compound	symmetry	system	method	remark	result
cubic ordered AlSb₀.₁₂₅As₀.₈₇₅	F4̄3m	Fe_{Al} defect, ordered-alloy host, Wyckoff position 16e, coordinated by 3 As and 1 Sb (mean bond length 2.49 Å)	r2SCAN meta-GGA	-	unpaired electrons (charge 0) 5; unpaired electrons (charge -1) 4; local moment on the Fe atom (charge 0, in its PAW sphere) 3.56 μB; local moment on the Fe atom (charge -1, in its PAW sphere) 3.26 μB
Dy2O3	Ia-3	interstitial Ru	r2SCAN meta-GGA	the spin is unsure; a lower state may be missing	unpaired electrons (charge +5) 3; unpaired electrons (charge +4) 2; unpaired electrons (charge +3) 1; unpaired electrons (charge +2) 0.0; unpaired electrons (charge +1) 1; unpaired electrons (charge 0) 2
cubic ordered Ga₀.₈₇₅Al₀.₁₂₅As	F4̄3m	Ag_{Ga} defect, ordered alloy, 24g site, 4 As neighbours at a mean 2.46 Å	r2SCAN meta-GGA	the spin is unsure	unpaired electrons (charge 0) 2; unpaired electrons (charge -1) 1; unpaired electrons (charge -2) 0.0; local moment on the Ag atom (charge 0, in its PAW sphere) 0.19 μB; local moment on the Ag atom (charge -1, in its PAW sphere) 0.11 μB
tetragonal barium titanium oxide	-	Ir_{Ba} defect	r2SCAN meta-GGA	the perfect host is probably unstable at 0 K; the spin is unsure	unpaired electrons (charge +5) 0.0; unpaired electrons (charge +4) 1; unpaired electrons (charge +3) 0.0; unpaired electrons (charge +2) 1; unpaired electrons (charge +1) 0.0; unpaired electrons (charge 0) 1